Simulation summary

With PBEsol, we obtain for cubic Laves phase HfNi2 an E_f of -0.50 eV atom⁻¹.

With RPBE, we obtain for CdPbSeTe [P3m1, trigonal] (remark: without LO-TO splitting) a maximum zone-center phonon frequency (no LO-TO splitting) of 152 cm^-1.